Formula	Symmetry	Case	Functional	Remark	Result
baddeleyite-type hafnium oxide	-	Nb_Hf–Si_Hf, in its lowest form at each charge	DFT-HSE06	the supercell may bias an open shell's anisotropy; not checked against measurements	biaxial strain coefficient of the formation energy, (001) plane, tensile strain positive, charge state q = 0 107 meV/%; slope of defect formation energy vs. axial tensile strain, uniaxial stress in the [100] direction, q = 0 -36 meV/%
zinc-blende gallium antimonide	F-43m	Cu_Ga, charge -2, no free-carrier scattering, 1e20 defects/cm³	r2SCAN + T-matrix and Boltzmann transport	this method missed its lab check on dopants that give free carriers; the defect's scattering is probably a little low	reduction in lattice thermal conductivity at 300 K 17 %; defect contribution to the thermal resistivity at 300 K 5.6 m K/kW
phosphorus in place of an tantalum atom in amorphous Ta50N32O18	-	mean over sites	RPBE on r2SCAN geometries	not checked against measurements; a learned potential made the glass; some hops differ from the host atom's; sites were chosen for an easy hop of the host's atom	binding energy to a neighboring Ta vacancy (positive = attractive) -0.39 eV
zinc-blende gallium arsenide	-	Pd_Ga, charge 0, spin 3/2, about Td symmetry, nucleus: Ga with 4 As at 2.45 to 2.46 Å, 3.99 Å from the atom with the most spin, mean of 12 alike	DD-PBE0 on HSE06 geometries	the ground state is unsure; the isotropic part lacks core polarization	A_iso(⁶⁹Ga) 10.8 MHz; ⁶⁹Ga anisotropic hyperfine parameter b (A∥ = a + 2b) 1.97 MHz
Mn-for-Al substitution at the NiAl(110)‖bilayer-graphene coincidence interface	-	substituting on the most compressed Al site, one solute atom per 1.04 nm², matched at 9:20 surface cells, rotated by 30°, graphene strained by 0.8% and -1.2%	r2SCAN+rVV10	not checked against measurements; an idealized interface, with no sites tried inside the graphene	solute binding energy relative to a substitutional site in bulk NiAl, negative if bound 0.04 eV
SiH(NMe2)3 adsorbed on fluorinated rutile TiO2(110), with 5.2 terminal F and 5.2 bridging F per nm²	-	coverage 0.87 per nm², intact	r2SCAN+rVV10	not checked against measurements; the gap nearly closes, so it's sensitive to the cell and method; depends on the slab's thickness; the surface is metastable, as it has a lower form; at best metastable, as a reacted form is lower in r2SCAN+rVV10	binding energy to the surface (negative if bound) -1.22 eV
Ge dangling bond (backed by two O and one Ge) with added OH near the interface of GeO2 on Ge(001) (model 2)	-	1.2 Å into the amorphous GeO2 from interface 1	DFT-r2SCAN	one site in one model; the site was built around H, so may be tight; a lower structure may be missing; not checked against measurements	energy of the passivation reaction with O2 and H2 molecules as atom reservoirs, Fermi level at the mid-gap of Ge, exothermic < 0 -3.69 eV; H2O passivation energy E_pass with 1/2 H2 evolved (EF = Ev + Eg/2 of Ge, exothermic if negative) -1.20 eV
pristine Ru(0001) slab	-	band of the symmetric W-F stretch of F bonded to Ru and W (one mode per cell) at the reacting site after the step WF5* → WF4* + F* (earlier: WF6 dissociates at its bond to F), 1.0 nm² cell	r2SCAN+rVV10	not checked against measurements; the product may have lower forms	IR intensity per cell with the field normal to the surface 1.3 km/mol
CuAu-I ordered GaInAs2	-	Ag_Ga, In and Ga in alternate (001) planes (the real alloy is mostly random), charge -2, atom: In with 4 As at 2.58 to 2.64 Å, 4.2 Å from the defect	PBEsol ΔSCF on r2SCAN geometries	such values missed their lab check, which had only other elements; one k-point can split like atoms by about 0.3 eV	In 3d core-level shift (CLS) referenced to the ideal bulk crystal -0.48 eV
gaseous TiF4(PMe3)	-	name: tetrafluoro(trimethylphosphine)titanium	G0W0@ωB97X-D3(BJ)//ωB97X-D3(BJ)	not checked against measurements	binding energy of occupied level 1, counted from the highest, with levels of like energy grouped 10.0 eV; binding energy of occupied level 2, counted from the highest, with levels of like energy grouped 12.8 eV; binding energy of occupied level 3, counted from the highest, with levels of like energy grouped 13.8 eV; binding energy of occupied level 4, counted from the highest, with levels of like energy grouped 14.3 eV; binding energy of occupied level 5, counted from the highest, with levels of like energy grouped 14.6 eV; binding energy of occupied level 6, counted from the highest, with levels of like energy grouped 14.6 eV
H/Ge(111) at a coverage of one H on every top-layer Ge atom	-	etch step F2(g) → F (on a further Ge) + F (on a further Ge), with the surface's Ge-H parted, and Ge-H and H-F formed (the first reaction of F2 near the Ge-Ge back bond of (*Ge)GeF3; once the site has reacted with 2 HF), 1.25 nm² cell	HSE06-D3(BJ)//r2SCAN+rVV10	its k-points omit Γ, so the gap may be too wide	computed initial thin-slab band gap including surface states 1.85 eV; energy of the highest occupied state of the initial slab, referenced to vacuum -5.63 eV; LUMO level of the slab before the etch step (E_vac = 0) -3.78 eV; computed band gap of the thin slab with adsorbed products, including surface states 1.36 eV
hydrolysis of the Si–N bond in the silicon nitride cluster model Si(OH)3-NHSiH3 by water in aqueous solution	-	1 further explicit water, in pure water, associative path	DLPNO-CCSD(T)/CBS//B3LYP-D4 plus ωB97M-V/SMD solvation	this method missed its lab check; the change with temperature is unreliable; ωB97M-V's Si-N barriers are far below those from measured etch rates	decadic logarithm of the Eyring–Polanyi rate per bond in s⁻¹ at 80 °C in neat water -4.7; decadic logarithm of the Eyring–Polanyi rate per bond in s⁻¹ at 160 °C in neat water -3.0
a shorted capacitor of wurtzite Al0.86B0.14N (0001) between Pt(111) electrodes	-	8 cation planes thick, ordered alloy with zigzag chains of the rarer cation, fcc Pt strained to fit the film, abrupt single-domain model, planes counted from the interface that the polarization points away from	r2SCAN+rVV10	not checked against measurements; an electrode reconstructed	out-of-plane polar cation–anion displacement δz in cation plane 1 0.48 angstrom; out-of-plane polar cation–anion displacement δz in cation plane 2 0.56 angstrom; out-of-plane polar cation–anion displacement δz in cation plane 3 0.56 angstrom; out-of-plane polar cation–anion displacement δz in cation plane 4 0.56 angstrom; out-of-plane polar cation–anion displacement δz in cation plane 5 0.56 angstrom; out-of-plane polar cation–anion displacement δz in cation plane 6 0.56 angstrom
the reaction HCOOH* → HCO* + OH* on Rh(111) precovered with 2.5 Me-amd per nm²	-	1.57 nm² cell, Me-amd: N,N'-dimethylacetamidinate	harmonic transition-state theory on rev-vdW-DF2	this method missed its lab check on clean surfaces' barriers; the barrier may be too high, as the path starts above the reactants' lowest state; any barrier to entering the layer is left out	decadic logarithm of the reactive sticking coefficient at 300 °C in the absence of blocking by the layer -1.4
diffusion of the pair of substitutional Cu and a vacancy on Al sites in bulk CsCl-type RhAl	-	-	DFT-PBEsol	not checked against measurements	migration barrier Em 2.51 eV
gas-phase reaction ZrCl3(OtBu) → ZrCl3(OH) + Me2C=CH2	-	-	transition-state theory on PBE0-D3(BJ)	not checked against measurements	base-10 logarithm of the high-pressure limiting rate constant (in s⁻¹) at 400 °C -0.9
Si dangling bond (Ge, O, Si back bonds) near the interface in HfO2/SiO2/Si0.5Ge0.5(001) strained to match Si	-	0.7 Å into the Si0.5Ge0.5 from interface 1, the upper (001) face of Si0.5Ge0.5 against SiO2, total charge 0, reaction: Si• + NH3 → Si-NH2 + H	RPBE	one path at one site in one model; the released atom ends up bonded, not free; not checked against measurements	Ea,fwd 2.92 eV; reverse activation energy 1.50 eV; reaction energy 1.42 eV
clean (0001)-oriented α-Al2O3 slab	-	ligand transfer O* + COF2 → O-COF* + F*, which hands F to a top Al atom (originally bonded to 3 O), 1.37 nm² cell	ωB97M-V//r2SCAN+rVV10	not checked against measurements; a barrierless path may exist; a higher saddle may lie on the way; the saddle covers only a later part of the step; the saddle covers only part of the step	reverse activation energy 1.24 eV
single adatom of Co on Cu(100) with one quarter of its top-layer sites taken by Pd	-	-	r2SCAN+rVV10	the added element's arrangement is assumed	adatom–Cu bond length (shortest) at the most stable site 2.38 angstrom; had at the global-minimum site (zero at the clean surface's outermost atom) 1.54 angstrom; q_Bader at the most stable adsorption site 0.23 e; abs(ms) of the adatom from Hirshfeld partitioning, lowest-energy adsorption site 2.16 μ_B
pristine (111) facet of Al	-	ordered monolayer of the amine C6H7N (R-NH2 → RNH2*, R = phenyl), 4.15 molecules per nm², 2 per cell	rev-vdW-DF2	not checked against measurements	bare-substrate work function 4.23 eV
YAG (YAG)	Ia-3d	K_Y	DD-RSH-CAM	-	ZPL energy for electron capture by the -1 charge state 5.23 eV; relaxation energy E_rel (electron capture, initial charge -1) 1.51 eV; ⟨ħω⟩ (e⁻ capture, initial q = -1) 67 meV; lower bound on the Huang–Rhys factor S for electron capture in charge state -1 22.5; classical NMP barrier (e⁻ capture, initial charge state -1) 2.30 eV; luminescence peak if a centre of charge -1 captures an electron radiatively 3.72 eV
rutile tin dioxide	-	Co_Sn, charge -1, spin 2, about D2h symmetry, nucleus: Sn with 6 O at 2.05 to 2.09 Å, 3.68 Å from the atom with the most spin, mean of 4 alike	PBEsol on HSE06 geometries	-	Voronoi spin population of the atom 0.004 electrons
pristine Co(0001) slab	-	band of the skeletal bend at CH bonded to two C and Co (the higher in wavenumber of 2 such; 2 modes per cell) at the reacting site after the step aniline → NHPh* + H* (aniline dissociates at a bond to H), 0.8 nm² cell	r2SCAN+rVV10	such values missed their lab check in r2SCAN+rVV10; the product may have lower forms	mean harmonic wavenumber weighted by IR intensity 570 1/cm
dissociation of adsorbed Ir(hfac)(CO)2 into adsorbed Ir(hfac)(CO) and adsorbed CO on Ir(111) carrying 5.0 preadsorbed O atoms per nm²	-	1.61 nm² cell, hfac: hexafluoroacetylacetonate	harmonic transition-state theory on RPBE//rev-vdW-DF2	may be too fast, as any rise to the separated fragments isn't counted	lg(k_fwd/s⁻¹) at 200 °C 9.2; lg(k_fwd/s⁻¹) at 300 °C 9.9; lg(k_fwd/s⁻¹) at 400 °C 10.3; decadic logarithm of the reactive sticking coefficient at 300 °C in the absence of blocking by the layer -8.1